Simulation summary

According to r2SCAN+U, Ca3Fe2Si3O12 garnet has a shear modulus of 87.8 GPa, a Young's modulus of 222 GPa, a Poisson ratio of 0.26, a density of 3.84 g/cm³, a hydrostatic bulk modulus of 155 GPa and a universal anisotropy index of 0.03. When it is measured, the shear modulus is 90 GPa (andradite, garnet, single crystal, 298 K, 96 mol% andradite), the density is 3.859 g/cm³ (andradite, 298 K) and the bulk modulus is 157 GPa (andradite garnet, adiabatic).

According to DFT-r2SCAN, ordered inverse spinel magnesium orthostannate in P4_122 has a shear modulus of 75.1 GPa, a Young's modulus of 192 GPa, a Poisson ratio of 0.28, a density of 4.76 g/cm³, a hydrostatic bulk modulus of 147 GPa and a universal anisotropy index of 0.48. In the lab, Mg2SnO4 (Fd-3m) shows a density of 4.74 g/cm³.